Q: What does PBEsol give for Ag_Al at the Σ5 (310)[001] STGB of CsCl-type RuAl (one solute atom per 0.84 nm²) (remark: not checked against measurements)?
A: The energy change on moving the solute from a substitutional site in bulk RuAl to the most stable segregation site is -1.58 eV.